Relaxed structures from a DFT study of these cases:
- N on O's site with added H near the interface of amorphous Al2O3 on amorphous InGa3Zn2O8
- N on O's site near the interface of amorphous Al2O3 on amorphous InGa3Zn2O8

They can include metastable forms and reference structures, such as a clean host or a free molecule. Learned potentials proposed many of the starting structures, and made any amorphous part.

A periodic cell (Al52Ga30HIn10NO157Zn20, charge +4, net moment 2 μB), relaxed in r2SCAN:
271
Lattice="11 0 0 0 11 0 0 0 25.3497" pbc="T T T"
Ga 8.255 3.898 0.214
O 7.788 9.379 0.233
O 0.252 9.892 0.333
In 2.465 3.853 0.388
O 5.477 7.084 0.41
Zn 7.344 0.305 0.708
Zn 3.559 0.709 0.762
Ga 9.518 9.15 0.918
Ga 5.488 5.217 0.981
O 8.782 5.523 1.035
Ga 3.381 7.251 0.999
O 5.781 3.25 1.216
O 3.62 5.396 1.155
In 10.857 6.205 1.199
O 1.477 7.711 1.194
O 8.976 2.89 1.59
Zn 10.921 2.917 1.694
O 0.307 1.037 1.76
O 2.932 2.326 1.757
Zn 1.43 9.62 1.94
O 3.179 10.331 2.044
O 8.907 10.577 2.154
O 6.206 0.446 2.311
O 9.764 7.82 2.284
O 0.591 4.574 2.381
Zn 8.138 6.481 2.646
Ga 5.991 2.209 2.682
O 3.897 7.776 2.731
O 5.938 5.61 2.808
Ga 10.22 0.443 3.124
O 7.12 8.082 3.07
Zn 8.704 3.801 3.211
Ga 2.735 2.118 3.544
Ga 5.523 7.366 3.479
In 7.242 10.074 3.536
O 0.305 9.889 3.603
Ga 3.79 10.19 3.723
O 4.581 2.678 3.922
O 7.246 2.665 3.95
O 0.861 6.858 3.93
Ga 10.552 8.14 3.919
Zn 4.69 4.73 3.962
Ga 1.119 4.969 4.102
O 9.985 1.932 4.247
O 8.71 5.395 4.198
Zn 2.722 7.248 4.249
O 5.383 9.823 4.54
O 2.794 0.594 4.58
O 1.637 3.118 4.585
O 3.022 5.337 4.747
O 2.915 9.006 5.011
O 8.597 10.807 4.979
Ga 8.28 1.663 5.143
Zn 1.371 10.212 5.176
O 5.088 7.239 5.317
Ga 5.435 2.627 5.606
O 9.944 8.231 5.609
O 5.849 4.42 5.706
Zn 10.811 2.944 5.799
O 0.433 4.891 5.882
O 6.591 1.289 6.062
In 7.887 5.132 6.09
Ga 4.507 8.89 6.053
O 8.762 3.017 6.424
In 2.366 4.147 6.529
Zn 10.823 6.671 6.585
Zn 4.825 5.89 6.696
In 9.074 9.711 6.77
Zn 2.583 0.986 6.907
O 4.002 2.557 6.855
O 1.15 10.645 6.979
O 4.368 10.598 7.023
O 7.027 9.373 7.217
O 1.184 2.539 7.319
O 1.357 7.584 7.346
Ga 6.175 10.988 7.311
O 9.207 6.015 7.375
O 6.483 6.037 7.725
O 4.219 8.212 7.863
O 3.371 5.307 7.98
O 9.162 0.387 8.11
Ga 0.998 9.205 8.097
In 8.238 2.26 8.347
O 10.191 8.98 8.472
Ga 4.602 2.175 8.626
Zn 2.697 7.072 8.612
O 6.257 1.338 8.662
In 6.245 8.009 8.745
Ga 3.889 9.988 8.822
O 3.347 0.915 9.006
Zn 9.247 5.183 9.037
Ga 0.609 2.736 9.059
O 9.903 3.316 9.271
Ga 6.129 5.034 9.25
O 7.593 4.02 9.493
O 4.844 3.679 9.603
O 2.18 9.599 9.553
O 5.541 9.857 9.631
O 1.585 4.189 9.801
Ga 9.832 0.129 9.889
O 5.096 6.427 9.919
Ga 9.528 8.087 9.945
O 0.404 1.152 10.015
Ga 3.358 4.69 9.988
O 7.776 7.615 10.042
O 9.998 6.357 10.419
Zn 6.467 0.315 10.548
O 8.322 1.152 10.501
O 1.897 7.16 10.453
Zn 2.232 0.697 10.576
O 9.927 9.598 10.987
In 0.741 5.595 11.196
In 8.795 3.002 11.286
N 2.932 2.447 11.503
Ga 2.005 8.779 11.511
Ga 4.593 6.917 11.634
Zn 7.972 6.533 11.739
H 0.365 2.919 11.801
O 3.552 5.335 11.77
O 3.807 8.531 11.925
O 10.714 3.616 11.969
O 5.484 0.65 12.142
O 8.178 4.683 12.237
O 2.158 10.645 12.188
O 3.558 2.555 12.567
O 6.139 6.94 12.571
O 0.673 8.375 12.935
Ga 9.964 9.391 12.93
O 10.36 0.394 13.006
O 8.595 8.012 12.988
Zn 4.54 10.037 12.957
O 0.674 5.581 13.249
Ga 1.139 0.762 13.286
Zn 4.301 4.353 13.28
Ga 6.164 1.759 13.412
O 8.068 2.081 13.556
O 6.013 3.588 13.611
O 1.091 2.555 13.749
Al 7.81 4.021 13.835
Ga 6.902 8.135 13.759
Al 0.103 4.017 13.866
O 6.333 9.864 13.947
Al 0.784 7.063 14.181
O 9.497 4.068 14.646
Ga 9.353 0.786 14.658
O 3.493 9.118 14.661
O 9.618 9.861 14.739
O 7.475 5.503 14.842
O 1.947 0.63 14.998
O 4.236 5.591 14.979
O 5.425 1.262 15.117
O 2.188 6.732 15.163
O 10.42 7.087 15.292
Al 3.862 7.468 15.265
O 5.796 7.469 15.266
O 3.209 3.225 15.484
Al 2.297 10.034 15.516
Al 6.322 10.757 15.464
Al 1.491 2.358 15.558
O 0.871 4.163 15.644
Al 2.563 4.967 15.731
Al 5.892 5.62 15.673
Al 8.903 6.228 15.67
O 7.918 0.335 15.927
O 10.492 1.815 15.85
Al 10 8.728 16.019
O 0.801 9.292 16.111
Al 4.728 2.591 16.154
O 8.339 7.919 16.16
Al 9.778 3.423 16.387
O 5.821 3.962 16.493
O 5.735 9.621 16.649
Al 6.696 8.046 16.813
O 8.146 2.757 17.032
O 9.023 5.047 17.007
O 3.912 7.679 17.109
O 2.94 10.327 17.218
O 6.632 6.183 17.306
Al 7.322 4.291 17.426
Al 7.981 1.088 17.527
O 1.632 2.267 17.517
O 2.591 5.186 17.517
Al 4.336 9.315 17.643
O 4.354 1.798 17.694
Al 1.075 9.452 17.851
Al 2.768 0.987 18.134
O 10.524 3.373 18.138
Al 2.873 6.79 18.248
O 10.254 8.985 18.161
Al 1.239 4.239 18.303
O 6.601 0.468 18.418
O 9.473 0.686 18.415
Al 0.021 1.652 18.411
O 1.511 7.883 18.441
O 1.034 0.062 18.579
O 0.206 5.66 18.595
O 6.9 8.38 18.551
Al 9.541 4.954 18.957
Al 7.306 6.676 19.002
O 7.611 4.586 19.148
O 9.05 6.739 19.148
Al 10.783 7.324 19.062
Al 5.236 1.375 19.269
O 4.629 9.42 19.348
Al 9.522 10.18 19.372
Al 6.432 9.823 19.605
O 3.438 0.817 19.769
O 3.615 6.615 19.834
O 1.969 4.105 20.009
O 0.58 1.811 20.143
O 6.063 2.691 20.211
O 6.098 6.229 20.197
O 8.066 10.107 20.279
Al 1.056 0.084 20.5
Al 6.261 4.469 20.548
O 2.125 9.667 20.591
O 5.689 0.251 20.693
O 9.892 4.608 20.685
Al 3.011 5.315 20.837
O 0.189 7.401 20.778
Al 3.848 10.278 20.8
O 10.522 10.25 20.783
Al 5.049 7.396 21.029
Al 1.349 2.924 21.221
O 6.296 8.697 21.255
O 4.443 4.425 21.406
Al 1.75 8.106 21.546
Al 6.679 1.564 21.575
Al 0.125 5.726 21.601
O 3.671 8.354 21.835
O 1.917 6.193 21.912
Al 7.667 9.582 21.93
O 8.34 2.269 21.96
Al 8.922 4.098 22.1
O 7.258 4.751 22.059
O 2.709 2.353 22.249
O 1.026 0.389 22.287
O 0.532 3.934 22.391
Al 4.185 3.208 22.648
Al 10.659 10.162 22.618
O 3.926 10.886 22.582
O 9.144 9.019 22.74
O 7.117 0.078 22.829
O 5.164 6.63 22.815
O 5.649 2.25 22.889
O 9.855 5.893 22.862
Al 2.491 0.768 23.092
O 0.872 8.813 23.055
Al 6.596 5.761 23.357
Al 9.308 7.411 23.538
Al 4.237 8.011 23.483
Al 8.702 1.637 23.595
Al 5.426 10.89 23.562
O 10.033 0.498 23.947
O 9.309 3.53 23.915
O 7.595 7.117 23.941
Al 0.067 3.963 24.061
O 5.481 9.166 24.058
O 4.066 3.429 24.402
O 2.928 7.981 24.634
O 6.577 4.585 24.736
O 2.14 0.512 24.765
Al 5.724 2.592 24.792
Al 1.081 8.388 24.8
O 7.53 1.953 24.908
O 5.191 0.829 25.048
O 0.905 5.175 25.005
O 10.292 7.713 24.982
Al 6.633 8.195 25.015
O 0.606 2.612 25.082
Al 0.43 0.749 25.284

A periodic cell (Al52Ga30HIn10NO157Zn20, charge +6), relaxed in r2SCAN:
271
Lattice="11 0 0 0 11 0 0 0 25.3497" pbc="T T T"
Ga 8.252 3.896 0.234
O 7.779 9.392 0.232
O 0.251 9.911 0.333
In 2.467 3.879 0.419
O 5.461 7.098 0.414
Zn 7.369 0.333 0.673
Zn 3.594 0.717 0.772
Ga 9.517 9.16 0.897
Ga 5.487 5.228 0.972
O 8.787 5.519 1.037
Ga 3.383 7.268 1.008
O 5.798 3.268 1.226
O 3.622 5.414 1.212
In 10.856 6.21 1.183
O 1.48 7.731 1.214
O 8.976 2.882 1.613
Zn 10.911 2.922 1.71
O 0.334 1.046 1.795
O 2.962 2.333 1.751
Zn 1.415 9.647 1.937
O 3.149 10.375 2.07
O 8.907 10.594 2.115
O 6.174 0.442 2.244
O 9.749 7.816 2.257
O 0.623 4.577 2.351
Zn 8.14 6.464 2.647
Ga 5.984 2.192 2.671
O 3.906 7.828 2.743
O 5.932 5.598 2.809
Ga 10.201 0.441 3.117
O 7.115 8.061 3.072
Zn 8.671 3.785 3.229
In 7.196 10.068 3.432
Ga 2.72 2.049 3.514
Ga 5.522 7.335 3.478
O 0.276 9.873 3.607
Ga 3.773 10.119 3.722
O 4.563 2.623 3.92
Zn 4.64 4.663 3.864
Ga 10.544 8.116 3.876
O 7.231 2.623 3.954
O 0.844 6.831 3.971
Ga 1.123 4.932 4.079
O 8.698 5.38 4.211
Zn 2.714 7.224 4.222
O 9.967 1.885 4.281
O 1.644 3.079 4.546
O 2.765 0.547 4.604
O 5.375 9.854 4.551
O 3.019 5.311 4.708
O 8.511 10.774 4.902
O 2.908 8.962 5.048
Ga 8.265 1.637 5.168
Zn 1.334 10.144 5.171
O 5.095 7.245 5.317
Ga 5.417 2.599 5.6
O 9.913 8.172 5.563
O 5.828 4.383 5.665
Zn 10.752 2.901 5.816
O 0.413 4.808 5.855
Ga 4.54 8.886 6.049
O 6.586 1.296 6.085
In 7.838 5.077 6.088
O 8.731 3.004 6.444
In 2.36 4.016 6.454
Zn 10.711 6.54 6.456
Zn 4.772 5.813 6.573
In 8.877 9.591 6.596
Zn 2.644 0.896 6.715
O 3.991 2.448 6.864
O 1.23 10.549 7.01
O 4.364 10.561 7.058
O 1.187 2.395 7.235
O 6.88 9.313 7.245
Ga 6.165 0.001 7.277
O 9.106 6.045 7.376
O 1.174 7.432 7.391
O 6.352 6.045 7.711
O 3.366 5.185 7.849
O 8.954 0.352 7.851
O 4.113 8.208 7.898
Ga 0.953 9.088 8.008
In 8.228 2.246 8.434
Zn 2.682 6.893 8.364
O 10.103 9.091 8.376
O 6.144 1.25 8.718
Ga 4.446 2.059 8.676
In 6.124 7.919 8.77
Ga 3.853 9.918 8.838
Ga 0.646 2.541 8.975
Zn 9.2 5.02 8.955
O 3.207 0.734 9.078
Ga 6.025 4.912 9.145
O 9.991 3.227 9.216
O 7.541 4 9.318
Ga 9.743 10.77 9.465
O 4.715 3.622 9.56
O 2.044 9.282 9.665
Ga 9.565 7.931 9.751
O 0.231 0.927 9.912
O 7.784 7.682 9.938
O 5.39 9.709 9.862
O 1.754 3.734 9.952
O 5.027 6.273 9.994
Ga 3.336 4.772 10.101
O 10.12 6.269 10.192
O 2.114 6.468 10.319
Zn 6.486 0.186 10.415
O 8.354 0.804 10.396
Zn 1.932 0.194 10.492
O 9.999 9.419 10.827
In 0.557 5.089 11.041
Ga 1.962 8.13 11.261
O 3.748 2.065 11.376
In 9.677 1.76 11.663
Zn 7.886 6.89 11.679
H 9.064 4.607 11.816
Ga 4.616 6.669 11.768
O 10.385 3.599 12.043
O 3.768 5.024 11.996
O 3.609 8.178 12.044
O 5.668 1.38 12.086
N 4.531 2.157 12.24
O 8.261 5.067 12.151
O 2.621 10.878 12.256
O 6.149 7.061 12.607
O 10.764 0.289 12.689
O 0.7 8.237 12.716
Ga 10.064 9.401 12.72
O 8.485 8.318 12.956
O 0.664 5.485 13.106
Zn 4.088 9.805 13.06
Ga 1.437 0.817 13.272
O 8.37 1.466 13.454
Zn 4.397 4.15 13.581
Ga 6.616 1.886 13.681
O 1.222 2.582 13.689
O 6.376 3.687 13.703
Al 0.068 3.937 13.747
Ga 6.793 8.358 13.734
Al 7.94 4.505 13.771
O 6.022 10.066 13.849
Al 0.782 6.957 14.021
O 9.44 3.943 14.561
O 9.858 9.947 14.564
O 7.575 5.825 14.843
O 3.36 9.115 14.768
Ga 9.38 0.703 14.853
O 2.012 0.674 15.06
O 4.325 5.699 15.057
O 2.167 6.698 15.066
O 5.567 1.444 15.184
O 10.421 7.151 15.156
Al 3.829 7.483 15.31
O 5.844 7.651 15.285
O 3.33 3.33 15.352
Al 6.227 10.818 15.476
Al 1.478 2.38 15.558
O 0.849 4.15 15.581
Al 2.535 5.011 15.709
Al 5.98 5.803 15.729
Al 2.259 10.09 15.675
O 10.543 1.817 15.82
Al 8.917 6.438 15.834
Al 10.108 8.807 15.86
O 7.907 0.215 15.982
Al 4.786 2.728 16.243
O 8.469 8.148 16.249
Al 9.808 3.448 16.347
O 0.762 9.386 16.273
O 5.893 4.105 16.506
O 5.698 9.704 16.682
O 9.051 5.061 16.948
Al 6.78 8.218 16.853
O 8.172 2.727 16.976
O 3.899 7.704 17.128
O 6.762 6.354 17.286
O 2.982 10.392 17.291
Al 7.403 4.274 17.431
O 1.662 2.328 17.488
O 2.57 5.207 17.488
Al 7.97 1.08 17.572
O 4.356 1.917 17.732
Al 4.332 9.33 17.712
Al 1.032 9.48 18.044
O 10.529 3.396 18.118
Al 2.776 1.05 18.171
Al 1.244 4.272 18.341
Al 2.878 6.795 18.273
O 6.571 0.52 18.442
O 9.479 0.713 18.434
O 10.304 9.028 18.425
Al 0.021 1.694 18.463
O 1.525 7.878 18.469
O 1.056 0.151 18.616
O 0.202 5.685 18.614
O 6.942 8.492 18.591
Al 9.552 4.974 19.009
Al 7.325 6.771 19.019
O 7.646 4.592 19.131
O 9.058 6.751 19.143
Al 10.783 7.353 19.132
Al 5.232 1.429 19.323
O 4.638 9.423 19.408
Al 9.515 10.244 19.48
Al 6.428 9.885 19.686
O 3.458 0.853 19.788
O 3.641 6.632 19.839
O 1.994 4.15 20.024
O 0.592 1.885 20.172
O 6.085 2.734 20.229
O 6.117 6.269 20.175
O 8.051 10.211 20.355
Al 1.055 0.158 20.562
Al 6.271 4.508 20.561
O 2.089 9.702 20.573
O 5.687 0.297 20.731
O 9.916 4.626 20.715
O 0.182 7.419 20.839
Al 3.827 10.292 20.839
Al 3.034 5.358 20.868
O 10.509 10.372 20.876
Al 5.065 7.439 21.032
Al 1.378 2.978 21.257
O 6.324 8.726 21.282
O 4.467 4.467 21.414
Al 6.696 1.604 21.61
Al 1.742 8.146 21.578
Al 0.147 5.748 21.657
O 3.673 8.412 21.831
O 1.943 6.241 21.936
O 8.353 2.309 21.979
Al 7.677 9.623 21.992
Al 8.928 4.146 22.134
O 7.267 4.8 22.059
O 1.058 0.452 22.333
O 2.738 2.402 22.268
O 0.568 3.987 22.422
O 3.924 10.919 22.599
Al 4.205 3.266 22.673
Al 10.671 10.221 22.682
O 5.16 6.666 22.803
O 9.158 9.052 22.776
O 7.113 0.116 22.87
O 5.666 2.312 22.904
O 9.839 5.908 22.879
Al 2.519 0.827 23.136
O 0.89 8.866 23.075
Al 6.59 5.791 23.364
Al 9.3 7.432 23.55
Al 4.228 8.038 23.485
Al 8.728 1.688 23.612
Al 5.425 10.908 23.577
O 9.329 3.553 23.932
O 7.586 7.143 23.95
O 10.044 0.536 23.978
Al 0.084 3.979 24.087
O 5.47 9.186 24.07
O 4.073 3.481 24.425
O 2.925 7.988 24.64
O 6.575 4.609 24.739
O 2.157 0.535 24.798
Al 5.73 2.627 24.797
Al 1.089 8.407 24.812
O 7.541 1.996 24.915
O 5.194 0.868 25.039
O 0.926 5.205 25.003
O 10.303 7.728 24.981
Al 6.619 8.212 25.025
O 0.616 2.632 25.11
Al 0.45 0.773 25.312

A periodic cell (Al52Ga30HIn10NO157Zn20, charge +4, net moment 2 μB), relaxed in r2SCAN:
271
Lattice="11 0 0 0 11 0 0 0 25.3497" pbc="T T T"
Ga 8.257 3.907 0.235
O 7.789 9.366 0.227
O 0.252 9.887 0.328
In 2.47 3.846 0.39
O 5.476 7.072 0.403
Zn 7.367 0.304 0.699
Zn 3.571 0.711 0.764
Ga 9.518 9.14 0.919
Ga 5.487 5.212 0.98
Ga 3.37 7.241 0.996
O 8.778 5.535 1.05
O 5.787 3.251 1.215
O 3.619 5.39 1.161
In 10.855 6.199 1.21
O 1.472 7.71 1.196
O 8.975 2.904 1.613
Zn 10.922 2.911 1.712
O 0.298 1.029 1.767
O 2.933 2.324 1.761
Zn 1.419 9.627 1.939
O 3.163 10.344 2.049
O 8.9 10.582 2.125
O 6.196 0.453 2.284
O 9.767 7.817 2.297
O 0.589 4.57 2.4
Ga 6.002 2.212 2.684
Zn 8.142 6.465 2.688
O 3.891 7.785 2.716
O 5.936 5.609 2.807
Ga 10.193 0.444 3.13
O 7.12 8.081 3.067
Zn 8.717 3.797 3.256
Ga 2.743 2.12 3.549
Ga 5.518 7.369 3.455
In 7.218 10.081 3.501
O 0.289 9.888 3.605
Ga 3.777 10.189 3.722
O 4.587 2.674 3.925
Ga 10.57 8.128 3.926
O 7.247 2.657 3.961
Zn 4.703 4.724 3.972
O 0.874 6.845 3.951
Ga 1.128 4.953 4.122
Zn 2.74 7.239 4.249
O 9.986 1.939 4.252
O 8.699 5.391 4.252
O 5.372 9.834 4.533
O 2.793 0.598 4.593
O 1.648 3.111 4.601
O 3.034 5.326 4.774
O 8.597 10.811 4.911
O 2.893 9.01 5.008
Ga 8.288 1.669 5.173
Zn 1.355 10.226 5.165
O 5.037 7.256 5.277
Ga 5.445 2.627 5.611
O 9.983 8.22 5.631
O 5.846 4.417 5.723
Zn 10.784 2.935 5.842
O 0.44 4.869 5.902
Ga 4.491 8.899 6.047
O 6.591 1.281 6.052
In 7.894 5.112 6.174
O 8.775 3.008 6.45
In 2.367 4.109 6.551
Zn 4.776 5.904 6.641
Zn 10.805 6.617 6.6
In 9.044 9.704 6.686
Zn 2.623 0.973 6.868
O 4.016 2.533 6.871
O 1.184 10.631 6.984
O 4.382 10.598 7.026
O 7.023 9.371 7.197
O 1.182 2.495 7.33
Ga 6.192 10.992 7.298
O 1.296 7.536 7.426
O 9.215 6.023 7.455
O 6.432 6.146 7.64
O 9.145 0.416 7.925
O 4.167 8.216 7.851
O 3.373 5.286 7.994
Ga 1.029 9.19 8.08
In 8.251 2.251 8.451
Ga 4.619 2.132 8.647
O 10.194 9.148 8.558
O 6.265 1.283 8.693
Zn 2.691 7.032 8.651
In 6.249 8.014 8.726
Ga 3.891 9.965 8.816
O 3.339 0.889 9.02
Ga 0.587 2.675 9.066
Ga 6.066 5.049 9.117
Zn 9.25 5.072 9.096
O 7.54 4.08 9.151
O 9.904 3.232 9.356
O 4.851 3.659 9.588
O 2.171 9.575 9.568
Ga 9.855 10.869 9.622
O 5.516 9.8 9.657
O 1.598 4.09 9.809
O 5.152 6.455 9.907
O 0.305 1.065 10.04
Ga 3.346 4.6 10.002
O 7.811 7.719 10.033
Ga 9.597 8.016 9.953
O 8.409 0.877 10.437
O 10.021 6.307 10.408
Zn 6.513 0.22 10.543
Zn 2.162 0.579 10.511
O 1.871 7.101 10.482
O 10.045 9.499 11.033
In 0.731 5.467 11.208
O 3.025 2.383 11.43
Ga 1.984 8.725 11.52
Ga 4.565 6.89 11.606
In 9.566 2.057 11.687
O 3.58 5.289 11.74
Zn 7.843 6.601 11.659
O 3.784 8.503 11.932
H 9.147 4.577 11.957
O 5.525 0.602 12.126
O 10.542 3.793 12.055
O 8.186 4.75 12.151
O 2.156 10.64 12.183
N 3.6 2.503 12.532
O 6.098 6.949 12.572
Ga 9.964 9.22 12.899
Zn 4.56 10.003 12.939
O 10.403 0.579 12.984
O 8.575 7.935 13.012
O 0.707 8.344 12.976
Ga 1.242 0.825 13.271
Zn 4.284 4.271 13.28
O 0.832 5.563 13.278
Ga 6.173 1.766 13.356
O 8.13 2.029 13.498
O 6.083 3.592 13.559
O 1.157 2.592 13.753
Al 0.123 4.017 13.793
Al 7.852 4.025 13.763
Ga 6.886 8.107 13.778
O 6.353 9.847 13.946
Al 0.839 7.033 14.208
O 9.513 4.058 14.61
O 9.703 9.877 14.633
Ga 9.392 0.781 14.697
O 3.499 9.103 14.665
O 7.493 5.504 14.799
O 1.967 0.633 15
O 4.244 5.575 14.951
O 5.484 1.279 15.097
O 2.202 6.736 15.249
O 10.428 7.095 15.261
Al 3.877 7.457 15.279
O 5.801 7.457 15.269
O 3.225 3.222 15.502
Al 2.306 10.031 15.513
Al 6.352 10.757 15.452
Al 1.503 2.366 15.568
Al 5.909 5.603 15.643
Al 8.906 6.241 15.645
O 0.857 4.152 15.688
Al 2.572 4.957 15.746
O 10.527 1.81 15.848
O 7.971 0.293 15.931
Al 10.019 8.742 15.969
O 8.349 7.957 16.114
O 0.795 9.313 16.111
Al 4.753 2.583 16.152
Al 9.841 3.451 16.36
O 5.848 3.956 16.473
O 5.752 9.627 16.637
Al 6.71 8.046 16.806
O 8.187 2.753 16.995
O 9.052 5.055 16.976
O 3.95 7.673 17.121
O 2.949 10.321 17.213
O 6.674 6.18 17.274
Al 7.36 4.284 17.396
Al 8.011 1.094 17.524
O 1.648 2.265 17.528
O 2.622 5.175 17.532
Al 4.353 9.318 17.636
O 4.374 1.782 17.684
Al 1.08 9.454 17.855
Al 2.782 0.982 18.136
O 10.536 3.374 18.142
Al 2.891 6.789 18.248
O 10.267 8.988 18.17
Al 1.255 4.237 18.301
O 6.626 0.474 18.404
O 9.494 0.688 18.418
Al 0.038 1.657 18.424
O 1.527 7.883 18.427
O 6.913 8.372 18.541
O 1.051 0.064 18.584
O 0.224 5.66 18.586
Al 9.562 4.95 18.95
Al 7.322 6.663 18.987
O 7.631 4.58 19.123
O 9.065 6.734 19.133
Al 10.797 7.323 19.053
Al 5.259 1.371 19.263
O 4.644 9.426 19.34
Al 9.536 10.179 19.376
Al 6.445 9.814 19.603
O 3.456 0.82 19.768
O 3.624 6.617 19.84
O 1.973 4.105 20.015
O 0.59 1.809 20.153
O 6.084 2.687 20.206
O 6.108 6.22 20.179
O 8.078 10.1 20.277
Al 1.067 0.082 20.506
Al 6.276 4.462 20.538
O 2.139 9.667 20.59
O 5.707 0.248 20.683
O 9.905 4.61 20.68
Al 3.02 5.313 20.838
O 0.205 7.399 20.77
Al 3.862 10.282 20.796
O 10.532 10.252 20.789
Al 5.059 7.386 21.025
Al 1.355 2.926 21.229
O 6.306 8.688 21.246
O 4.453 4.42 21.397
Al 1.762 8.105 21.547
Al 6.693 1.56 21.582
Al 0.136 5.727 21.599
O 3.681 8.348 21.836
O 1.926 6.189 21.916
Al 7.672 9.578 21.929
O 8.355 2.27 21.968
O 7.272 4.752 22.049
Al 8.939 4.106 22.101
O 1.038 0.384 22.293
O 2.716 2.355 22.255
O 0.529 3.929 22.398
Al 4.195 3.21 22.647
Al 10.666 10.162 22.623
O 3.936 10.888 22.576
O 9.149 9.02 22.741
O 7.109 0.068 22.824
O 5.171 6.619 22.808
O 5.664 2.263 22.886
O 9.859 5.896 22.854
Al 2.501 0.767 23.097
O 0.875 8.807 23.054
Al 6.605 5.752 23.352
Al 9.311 7.41 23.537
Al 4.24 7.995 23.483
Al 8.728 1.663 23.608
Al 5.43 10.876 23.564
O 9.315 3.539 23.927
O 7.598 7.11 23.935
O 10.043 0.505 23.951
Al 0.074 3.962 24.071
O 5.479 9.153 24.059
O 4.074 3.433 24.402
O 2.925 7.966 24.63
O 6.586 4.579 24.734
O 2.146 0.513 24.77
Al 5.735 2.591 24.788
Al 1.079 8.38 24.8
O 7.54 1.952 24.911
O 5.191 0.831 25.036
O 0.908 5.175 25.014
O 10.291 7.706 24.986
Al 6.635 8.183 25.013
O 0.61 2.612 25.093
Al 0.435 0.747 25.291
